{"formula": "interstitial hydrogen in amorphous InGaZnO4 quenched at 3 K/ps", "case": "charge -1, with H bonded to Zn at 1.82 Å, In at 2.01 Å, In at 2.37 Å, and 2.34 Å from the nearest O", "xc": "r2SCAN meta-GGA", "remark": "a learned potential made the glass; this method's wavenumbers just missed their lab check", "highest-frequency H vibrational mode (harmonic) [cm⁻¹]": 1323, "Bader charge of the hydrogen atom [e]": -0.50}
{"formula": "H interstitial in amorphous In-Ga-O (In:Ga = 2:1)", "case": "charge -1, with H bonded to In at 1.74 Å, and 2.53 Å from the nearest O", "xc": "r2SCAN meta-GGA", "remark": "a learned potential made the glass; this method's wavenumbers just missed their lab check", "highest-frequency H vibrational mode (harmonic) [cm⁻¹]": 1732, "Bader charge of the hydrogen atom [e]": -0.38}
{"formula": "an O vacancy holding one H in amorphous In-Ga-Zn oxide (In:Ga:Zn = 1:1:2)", "case": "charge +1, with H bonded to Zn at 1.65 Å, In at 1.90 Å, and 2.77 Å from the nearest O", "xc": "r2SCAN meta-GGA", "remark": "a learned potential made the glass; this method's wavenumbers just missed their lab check", "highest-frequency H vibrational mode (harmonic) [cm⁻¹]": 1566, "Bader charge of the hydrogen atom [e]": -0.44}
{"formula": "H_O (one H on an O site) in amorphous Ga2O3", "case": "charge -1, with H bonded to Ga at 1.52 Å, and 2.40 Å from the nearest O", "xc": "r2SCAN meta-GGA", "remark": "a learned potential made the glass; this method's wavenumbers just missed their lab check", "highest-frequency H vibrational mode (harmonic) [cm⁻¹]": 2093, "Bader charge of the hydrogen atom [e]": -0.38}
{"formula": "H interstitial in amorphous Ga-Zn-O (Ga:Zn = 2:1)", "case": "charge -1, with H bonded to Ga at 1.56 Å, and 2.58 Å from the nearest O", "xc": "r2SCAN meta-GGA", "remark": "a learned potential made the glass; this method's wavenumbers just missed their lab check", "highest-frequency H vibrational mode (harmonic) [cm⁻¹]": 1931, "Bader charge of the hydrogen atom [e]": -0.40}
{"formula": "H at an O vacancy site in amorphous In Zn oxide with In and Zn in the atomic ratio 2:1", "case": "charge +1, with H bonded to Zn at 1.93 Å, In at 1.97 Å, In at 2.04 Å, and 2.60 Å from the nearest O", "xc": "r2SCAN meta-GGA", "remark": "a learned potential made the glass; this method's wavenumbers just missed their lab check", "highest-frequency H vibrational mode (harmonic) [cm⁻¹]": 1241, "Bader charge of the hydrogen atom [e]": -0.49}
{"formula": "an O vacancy holding one H in amorphous In-Ga oxide (In:Ga = 3:1)", "case": "charge +1, with H bonded to In at 1.89 Å, In at 1.97 Å, and 2.87 Å from the nearest O", "xc": "r2SCAN meta-GGA", "remark": "a learned potential made the glass; this method's wavenumbers just missed their lab check", "highest-frequency H vibrational mode (harmonic) [cm⁻¹]": 1439, "Bader charge of the hydrogen atom [e]": -0.46}
{"formula": "H at an O vacancy site in amorphous In Sn oxide with In and Sn in the atomic ratio 9:1", "case": "charge +1, with H bonded to Sn at 2.07 Å, In at 2.10 Å, In at 2.22 Å, and 2.69 Å from the nearest O", "xc": "r2SCAN meta-GGA", "remark": "a learned potential made the glass; this method's wavenumbers just missed their lab check", "highest-frequency H vibrational mode (harmonic) [cm⁻¹]": 1056, "Bader charge of the hydrogen atom [e]": -0.51}
{"formula": "one H substituting for O in amorphous In-Ga-Zn oxide (In:Ga:Zn = 10:1:1)", "case": "charge +1, with H bonded to In at 1.90 Å, In at 2.12 Å, and 2.78 Å from the nearest O", "xc": "r2SCAN meta-GGA", "remark": "a learned potential made the glass; this method's wavenumbers just missed their lab check", "highest-frequency H vibrational mode (harmonic) [cm⁻¹]": 1229, "Bader charge of the hydrogen atom [e]": -0.47}
{"formula": "one H substituting for O in amorphous In-Ga-Zn oxide (In:Ga:Zn = 3:2:1)", "case": "charge +1, with H bonded to Ga at 1.64 Å, Zn at 1.89 Å, and 2.64 Å from the nearest O", "xc": "r2SCAN meta-GGA", "remark": "a learned potential made the glass; this method's wavenumbers just missed their lab check", "highest-frequency H vibrational mode (harmonic) [cm⁻¹]": 1580, "Bader charge of the hydrogen atom [e]": -0.46}
{"formula": "one H substituting for O in amorphous In-Ga-Zn oxide (In:Ga:Zn = 3:1:1)", "case": "charge -1, with H bonded to Zn at 1.63 Å, In at 1.77 Å, and 2.36 Å from the nearest O", "xc": "r2SCAN meta-GGA", "remark": "a learned potential made the glass; this method's wavenumbers just missed their lab check", "highest-frequency H vibrational mode (harmonic) [cm⁻¹]": 2003, "Bader charge of the hydrogen atom [e]": -0.45}
{"formula": "an O vacancy holding one H in amorphous In-Ga-Zn oxide (In:Ga:Zn = 1:3:6)", "case": "charge +1, with H bonded to Ga at 1.66 Å, Zn at 1.82 Å, and 2.69 Å from the nearest O", "xc": "r2SCAN meta-GGA", "remark": "a learned potential made the glass; this method's wavenumbers just missed their lab check", "highest-frequency H vibrational mode (harmonic) [cm⁻¹]": 1514, "Bader charge of the hydrogen atom [e]": -0.46}